Computed values

## Rh (P63/mmc), -1% biaxial strain in the (0001) plane
PBEsol+DMFT results
calculated band gap: 0.0 eV
experiment: unstrained Rh (Fm-3m): band gap = 0 eV (a metal, no gap)

## ordered Ta1.5Nb0.5Cr (P4/mmm, No. 123), using the Ta3NbMo2 cell parameters
HISS results
calculated band gap: 0.0 eV